PBEsol+SOC gives Fe3W2As (P63/mmc, No. 194) (parallel spin alignment) an electronic DOS in a window of about ±0.4 eV centered on the Fermi energy of 1.181 states/eV per atom, a largest local spin magnetic moment μ_spin of 1.114 μB and a maximum absolute local orbital moment of 0.069 μB. GGA-PBEsol gives MnSc3Mg2S8 (R-3m, No. 166) (pressurized to 3 GPa) an electronic DOS in a window of about ±0.4 eV centered on the Fermi energy of 0.174 states/eV per atom, a spin polarisation in the vicinity of the Fermi level of 58.37 % and a largest local spin magnetic moment μ_spin of 3.552 μB. mBEEF gives Ba4ZnCd (P4/nmm) an electronic DOS in a window of about ±0.4 eV centered on the Fermi energy of 0.903 states/eV per atom. vdW-DF3-opt1 gives InZn6SrBa (P3m1, No. 156) an electronic DOS in a window of about ±0.4 eV centered on the Fermi energy of 0.480 states/eV per atom. HSE06 hybrid DFT predicts that Ag5Co6Nb (Cmmm, No. 65) has an electronic DOS in a window of about ±0.4 eV centered on the Fermi energy of 0.356 states/eV per atom, a spin polarisation in the vicinity of the Fermi level of -8.70 % and a largest local spin magnetic moment μ_spin of 2.049 μB. OFR2 gives YBaSi4 (P6/mmm, No. 191) an electronic DOS in a window of about ±0.4 eV centered on the Fermi energy of 0.473 states/eV per atom. v2-sregTM predicts that Pd12Mn3Ta (P4/mmm, No. 123) has an electronic DOS in a window of about ±0.4 eV centered on the Fermi energy of 0.677 states/eV per atom, a spin polarisation in the vicinity of the Fermi level of 0.53 % and a largest local spin magnetic moment μ_spin of 4.002 μB. HSE03 predicts that BiSn2Au6Ni3 (P3m1, No. 156) has an electronic DOS in a window of about ±0.4 eV centered on the Fermi energy of 0.391 states/eV per atom. GGA-PBEsol gives Co10VTa5 (Immm, No. 71) (ε_biax = +3% in the (001) plane) an electronic DOS in a window of about ±0.4 eV centered on the Fermi energy of 0.990 states/eV per atom, a spin polarisation in the vicinity of the Fermi level of 4.13 %, a largest local spin magnetic moment μ_spin of 0.621 μB and an avg. in-plane stress (+ = tension) of 9.144 GPa. MS-B86bl predicts that Sn4Ni8CaSr (I422, No. 97) (ε_biax = +1.6% in the (110) plane) has an electronic DOS in a window of about ±0.4 eV centered on the Fermi energy of 0.727 states/eV per atom. r2SCAN+rVV10 gives La2Pd2ZnCd (P-3m1) an electronic DOS in a window of about ±0.4 eV centered on the Fermi energy of 0.693 states/eV per atom. GGA-PBEsol gives SnCuAuTe3 (P21/m, No. 11) an electronic DOS in a window of about ±0.4 eV centered on the Fermi energy of 0.462 states/eV per atom. r2SCAN meta-GGA predicts that Zr5Hf2C3N4 (R3m, No. 160) (pressurized to 12 GPa) has an electronic DOS in a window of about ±0.4 eV centered on the Fermi energy of 0.224 states/eV per atom. MS2 predicts that Sn3PdP4 (Pc, No. 7) has an electronic DOS in a window of about ±0.4 eV centered on the Fermi energy of 0.261 states/eV per atom. r2SCAN meta-GGA predicts that Al12NiCu (R-3, No. 148) (uniaxial strain ε = -1.5% along [11-20]) has an electronic DOS in a window of about ±0.4 eV centered on the Fermi energy of 0.376 states/eV per atom. HSE06+D3(BJ) predicts that Re2Mo2S7Se (P3m1, No. 156) (pressurized to 0.5 GPa) has an electronic DOS in a window of about ±0.4 eV centered on the Fermi energy of 0.370 states/eV per atom. r2SCAN+D3(BJ) gives Pt4S3Se3Te2 (Cm) (+1.8% shear strain between [100] and [010]) an electronic DOS in a window of about ±0.4 eV centered on the Fermi energy of 0.283 states/eV per atom, an E_strain of 0.961 meV/atom and a shear stress τ of 0.829 GPa. HSE06 hybrid DFT predicts that AuAg7Ca2P4 (Pm, No. 6) (ε_biax = +2.4% in the (001) plane) has an electronic DOS in a window of about ±0.4 eV centered on the Fermi energy of 0.103 states/eV per atom. GGA-PBEsol gives GaCu2AgS4 (Pmn21, No. 31) (uniaxial strain ε = -1% along [001]) an electronic DOS in a window of about ±0.4 eV centered on the Fermi energy of 0.639 states/eV per atom, an E_strain of 0.572 meV/atom and a σ_uniaxial (tensile > 0) of -0.978 GPa. TPSS gives MoZrHfS6 (P312, No. 149) (remark: doubtful: a missing or small moment may come from starting with too little spin, or none) an electronic DOS in a window of about ±0.4 eV centered on the Fermi energy of 0.636 states/eV per atom. SG4 predicts that PtRhScMg (P42/mmc, No. 131) has an electronic DOS in a window of about ±0.4 eV centered on the Fermi energy of 0.291 states/eV per atom. HSE06 hybrid DFT predicts that WIr3O8 (Immm, No. 71) has an electronic DOS in a window of about ±0.4 eV centered on the Fermi energy of 0.102 states/eV per atom, a spin polarisation in the vicinity of the Fermi level of -21.97 % and a largest local spin magnetic moment μ_spin of 0.330 μB. DFT-LDA predicts that WHfO4 (P4/nmm, No. 129) (ε_biax = +2% in the (001) plane) has an electronic DOS in a window of about ±0.4 eV centered on the Fermi energy of 0.666 states/eV per atom. r2SCAN meta-GGA gives MoV2WSe8 (Cm, No. 8) (ε_biax = -2.4% in the (100) plane) an electronic DOS in a window of about ±0.4 eV centered on the Fermi energy of 0.382 states/eV per atom.